Simulation summary

| Formula | System | Method | Remark | ΔE_ads for the molecularly adsorbed state (negative = stable) [eV] |
|---|---|---|---|---|
| pristine Ru(0001) | bis(cyclopentadienyl)ruthenium adsorbed on a full inhibitor layer of acetylacetone (enol) (bound by Hacac → C5H7O2* + ½ H2; 2.5 per nm²), less one molecule per cell,, cell footprint 1.57 nm² | optB88-vdW//r2SCAN+rVV10 | not checked against measurements | -0.87 |
| bare TiN(100) | tricarbonyl(2,3-dimethylbutadiene)ruthenium adsorbed on a full inhibitor layer of acetylacetone (enol) (bound by Hacac → C5H7O2* + ½ H2; 3.4 per nm²), less one molecule per cell,, 1.78 nm² cell | r2SCAN+rVV10 | not checked against measurements; its electronic state is in doubt | -0.47 |
| hydroxylated monoclinic ZrO2(-111) with 4.5 bridging OH nm⁻² | MoCl5 adsorbed on a full inhibitor layer of acetylacetone (enol) (bound by Hacac + OH* → C5H7O2* + H2O; 3.0 per nm²), cell footprint 1.33 nm² | r2SCAN+rVV10 | not checked against measurements; includes a rearrangement of the surface; the adsorbed precursor is ionized, so this holds only at about one per cell | -0.71 |
| pristine Mo(110) | bis(tert-butylimido)bis(dimethylamido)molybdenum adsorbed on a full inhibitor layer of acetylacetone (enol) (bound by Hacac → C5H7O2* + ½ H2; 3.3 per nm²), cell footprint 1.54 nm² | r2SCAN+rVV10 | not checked against measurements | -0.79 |
| pristine W(110) | tetrakis(dimethylamido)molybdenum adsorbed on a full inhibitor layer of butanethiol (bound by BuSH → C4H9* + S* + ½ H2; 2.7 per nm²), cell footprint 1.48 nm² | rev-vdW-DF2//r2SCAN+rVV10 | not checked against measurements | -0.88 |
| bare Cu(111) | RuO4 adsorbed on a full inhibitor layer of trichloro(propyl)silane (bound by Si(nPr)Cl3 → SiC3H7Cl2* + Cl*; 2.0 per nm²), 1.48 nm² cell | rev-vdW-DF2//r2SCAN+rVV10 | not checked against measurements; it binds more strongly between the inhibitors | -0.53 |
| bare Pt(111) | trimethoxy(propyl)silane adsorbed, 1.07 nm² cell | r2SCAN+rVV10 | its electronic state is in doubt | -1.49 |
| amorphous Al2O3 with 7.2 OH/nm² | 2,2,6,6-tetramethyl-3,5-heptanedione (enol) adsorbed, cell footprint 2.22 nm² | ωB97M-V//r2SCAN+rVV10 | not checked against measurements; one patch of a glass that a learned potential made; the slab has a lower form | -1.59 |
| amorphous HfO2 surface with 6.7 OH groups per nm² following the reaction MoCl5 → MoCl4* + Cl* | H2 adsorbed, cell footprint 1.19 nm² | rev-vdW-DF2//r2SCAN+rVV10 | not checked against measurements; one patch of a glass that a learned potential made | -0.03 |
| non-crystalline Si3N4 with 4.3 surface NH2 and 4.3 surface NH per square nanometer | TiCl4 adsorbed on a full inhibitor layer of acetic acid (bound by AcOH + NH2* → C2H3O2* + NH3; 4.3 per nm²), cell footprint 1.16 nm² | HSE06-D3(BJ)//r2SCAN+rVV10 | not checked against measurements; one patch of a glass that a learned potential made; the slab has a lower form | -1.15 |
| amorphous TiO2 with 4.1 OH/nm² | bis(ethylcyclopentadienyl)ruthenium adsorbed on a full inhibitor layer of acetylacetone (enol) (bound by Hacac + OH* → C5H7O2* + H2O; 2.0 per nm²), cell footprint 1.46 nm² | r2SCAN+rVV10 | not checked against measurements; includes a rearrangement of the surface; one patch of a glass that a learned potential made | -1.12 |
| wurtzite-type CoO(0001) surface with a bridging OH coverage of 5.7 nm⁻² (model of the native oxide of Co) | bis(cyclopentadienyl)ruthenium adsorbed, cell footprint 1.40 nm² | optB88-vdW//r2SCAN+rVV10 | not checked against measurements; this method nearly closes the oxide's gap | -0.77 |